First-principles data

r2SCAN meta-GGA gives a (100) slab of cubic intermetallic NdNi₄Cd (F4̄3m, #216) (terminated by 2 Ni over Nd) a WF of 4.13 eV.